| Formula | System | Method | Remark | log10 of the elementary-step rate per free surface site in s⁻¹ from the gas at p = 1 Torr and T = 25 °C | log10 of the elementary-step rate per free surface site in s⁻¹ from the gas at p = 1 Torr and T = 250 °C | log10 of the elementary-step rate per free surface site in s⁻¹ from the gas at p = 1 Torr and T = 600 °C | Decadic logarithm of the barrier-crossing rate constant in s⁻¹ from the adsorbed state at 25 °C | Decadic logarithm of the barrier-crossing rate constant in s⁻¹ from the adsorbed state at 250 °C |
|---|---|---|---|---|---|---|---|---|
| H/Ge(111) at a coverage of one H on every top-layer Ge atom | etch step (*Ge)3GeH + MeOH(g) → (*Ge)3Ge(OCH3) + H2(g) (MeOH replacing H), 1.25 nm² surface cell | transition-state theory on HSE06-D3(BJ)//r2SCAN+rVV10 with a ωB97M-V cluster correction | r2SCAN+rVV10 missed its lab check on barriers | -25.0 | -13.5 | -7.1 | -17.7 | -5.2 |